First-principles data

compound & symmetry & system & theory & remark & result \\
\hline
oxygen vacancy (V_O) in amorphous indium tin zinc oxide with In:Sn:Zn = 4:1:1 & - & averaged over sites & r2SCAN + transition-state theory & a learned potential made the glass; not checked against measurements; leaves out hops that are too fast for the theory, which lowers the mean & log10 of the lowest-barrier hop's rate per second (charge +2, the vacancy moves, at 100 °C) 4.1; log10 of the lowest-barrier hop's rate per second (charge +2, the vacancy moves, at 250 °C) 6.7; log10 of the lowest-barrier hop's rate per second (charge +2, the vacancy moves, at 400 °C) 8.1 \\
shorted capacitor of polar (Pca21) Hf0.5Zr0.5O2 (001) on Ti-ended TiN(111) and under W(110) & - & 8 cation planes thick, ordered alloy, rock-salt TiN and bcc W strained to fit the film, abrupt single-domain model, polarization counted from cubic fluorite, polarized toward the top interface & TASK on r2SCAN+rVV10 geometries & not checked against measurements & out-of-plane electric field in the film (negative if it opposes the polarization) 6.2 MV/cm \\
wurtzite AlN & P63mc & Al on N's site, net spin 1 μB at charge -1 and 0 μB at charge -2 & HSE06 + one-dimensional multiphonon theory & other routes probably dominate; depends on where the coupling is taken; such values missed their lab check badly, and real capture can be far faster & direct multiphonon capture cross-section at 300 K (electron capture at charge -1) 9.6e-21 cm²; direct multiphonon capture cross-section at 150 K (electron capture at charge -1) 2.1e-21 cm²; direct multiphonon capture cross-section at 450 K (electron capture at charge -1) 1.9e-20 cm²; direct multiphonon capture coefficient at 300 K (electron capture at charge -1) 2e-13 cm³/s; activation energy of the capture cross-section near 300 K (electron capture at charge -1) 0.05 eV \\
dissociation of adsorbed CH$_2$CHCHC into adsorbed CHCHCHC and H on Si/Ti-terminated C54 TiSi$_2$(131) (a < b < c setting) & - & - & harmonic transition-state theory on rev-vdW-DF2 & this method missed its lab check on barriers; the barrier may be far too high, as the path may not begin at the reactant's lowest pose & log10 of the forward rate constant in s⁻¹ (200 °C) 2.4; log10 of the forward rate constant in s⁻¹ (300 °C) 4.2; log10 of the forward rate constant in s⁻¹ (400 °C) 5.5; log10 of the backward rate constant in s⁻¹ (300 °C, per site at unit coverages) 3.2 \\
adsorbate-free Si(100) with tilted dimers in a p(2×2) arrangement & - & band of the rock of CH3 bonded to N (mixed with the antisymmetric N-C stretch of CH3 bonded to N; the 3rd highest in wavenumber of 3 such; 2 modes per cell) at the reacting site after the step HfCp(NMe2)3 → Hf(C5H5)(NMe2)2* + NMe2*, in-plane cell area of 1.2 nm² & r2SCAN+rVV10 & the product may have lower forms & share of the named motion in the band 69 % \\
GaAs(110) slab, initially bare, with Br surface coverage of 5.9 atoms per square nanometre & - & surface area of 1.35 nm² per cell & r2SCAN+rVV10 & a rebuilt layer, which a real surface needn't reach & number of broken back bonds in the cell 8 \\
solid In(iPr-guan)2Cl & - & molecular crystal, space group P21/c, 4 formula units per primitive cell, hypothetical packing copied from the Al analogue & rev-vdW-DF2 & - & density 1.350 g/cm³; lattice constant along the unique axis 9.834 Å \\
an O vacancy near the interface of SiO2 on the polar faces of 4H-SiC (model 3) & - & 3.8 Å into the amorphous SiO2 from interface 1, the Si face, (0001), of 4H-SiC against SiO2, at a site bonded to 2 Si & r2SCAN & one site in one model; a metastable level in HSE06; includes a wider rearrangement of the stack; the carrier is trapped on other atoms nearby; its rebonding leaves an atom further out short of a bond; the same calculation in HSE06 missed its lab check & transition level above valence band of 4H-SiC (+1/0) 0.24 eV \\
an extra W atom in amorphous Ni50Zr50 & - & relaxed from the largest voids, mean over sites & PBEsol on r2SCAN geometries & the same calculation in r2SCAN missed its lab check; a learned potential made the glass; single hops understate the barrier to diffusion & barrier of the easiest single hop 1.24 eV \\
inward diffusion of F at the Si-terminated PtSi(011) surface & - & axes b < a < c, 1.3 F atoms/nm², from its most stable site on the surface to that up to 2.37 Å deep & RPBE + harmonic transition-state theory on rescaled rev-vdW-DF2 geometries and vibrations & not checked against measurements; the saddle leads to a state with a displaced host atom & log10 of the rate constant in s⁻¹ (200 °C) -36.1; log10 of the rate constant in s⁻¹ (300 °C) -27.6; log10 of the rate constant in s⁻¹ (400 °C) -21.7 \\
the gas-phase dissociative ionization e⁻ + SbMe2(OSiMe3) → SbMe(OSiMe3)⁺ + CH3 + 2 e⁻ & - & - & ωB97M-V//ωB97X-D3(BJ) & not checked against measurements & thermochemical threshold energy at 0 K 9.60 eV \\
2×1 reconstruction of the clean Ge(001) surface & - & reaction GeH3SiH3(g) → GeH2SiH3* + H* (dissociative adsorption) at the two atoms of one dimer (bare Ge and bare Ge), A = 2.56 nm² per surface cell & transition-state theory on r2SCAN+rVV10 & this method missed its lab check on barriers & log10 of the rate of crossing the barrier in s⁻¹ (from the gas at 1 Torr, per free site, 300 °C) 1.4; log10 of the rate of crossing the barrier in s⁻¹ (from the gas at 1 Torr, per free site, 400 °C) 1.4; log10 of the rate of crossing the barrier in s⁻¹ (from the gas at 1 Torr, per free site, 500 °C) 1.4; log10 of the rate constant of crossing the barrier in s⁻¹ (from the adsorbed state, 300 °C) 7.7; log10 of the rate constant of crossing the barrier in s⁻¹ (from the adsorbed state, 400 °C) 8.4; log10 of the rate constant of crossing the barrier in s⁻¹ (from the adsorbed state, 500 °C) 8.9 \\